Computed values

At the DFT-r2SCAN level, Ca3Ga3N5 (P-1) shows a formation enthalpy of -0.85 eV/atom.

At the DFT-r2SCAN level, GaPO2S2 (C2) shows a formation enthalpy of -1.35 eV/atom.

At the DFT-r2SCAN level, Cu2TiF8 (C2/m) shows a formation enthalpy of -2.62 eV/atom.

According to DFT-r2SCAN, RbNTeO3F4 (P-1) has a formation enthalpy of -1.67 eV/atom.

At the DFT-r2SCAN level, WNi4Pt (F-43m) shows a formation enthalpy of -0.11 eV/atom.

At the DFT-r2SCAN level, Co2Zn2Ga (P4/mbm) shows a formation enthalpy of 0.00 eV/atom.

According to r²SCAN+rVV10, C5H5AgClN3O3 (P2_12_12) has a formation enthalpy of -0.17 eV/atom.

At the r²SCAN+rVV10 level, PdGa2Br6Cl2 (C2/m) shows a formation enthalpy of -0.88 eV/atom.

According to DFT-r2SCAN, MnNi9Zn2 (P4/mmm) has a formation enthalpy of -0.13 eV/atom.

According to r²SCAN+U, vanadium(IV) oxide (C2/m) has a formation enthalpy of -2.39 eV/atom. Experimentally, VO2 (α) has a formation enthalpy of -713.7 kJ/mol (298 K).

According to DFT-r2SCAN, Nb12PtZn3 (Pmmm) has a formation enthalpy of -0.15 eV/atom.

At the DFT-r2SCAN level, Mg2Al3Sn (R-3m) shows a formation enthalpy of 0.07 eV/atom.

According to r²SCAN+rVV10, CaMgCl4 (P2/m) has a formation enthalpy of -2.48 eV/atom.

At the r²SCAN+rVV10 level, CaLa2SnN (P4/mmm) shows a formation enthalpy of -1.18 eV/atom.

According to DFT-r2SCAN, NaSbSeS (R3m) has a formation enthalpy of -0.73 eV/atom.

At the DFT-r2SCAN level, RbFeNpN3 (P-1) shows a formation enthalpy of -0.73 eV/atom.